Computed values

When In(NH2)2(NH3)–NHIn(NH2)2(NH3) in aqueous solution (bond at the dash intact, prior to any attack) is calculated with ωB97M-V/SMD//B3LYP-D4, the In-N Wiberg bond order (bond to the leaving group) is 0.39, the intrinsic atomic orbital charge on the central In is 1.43 e, the intrinsic atomic orbital charge on the leaving N is -1.03 e, the HOMO energy is -8.702 eV and the LUMO energy (may be a diffuse state) is 0.218 eV.